ordered BaTe0.25Se0.75 (Im-3m); MS2; theoretical energy gap 1.3 eV
BaRhZn2 (11-20) (R3m), 8.7 Å thick; HSE06; electron work function 3.0 eV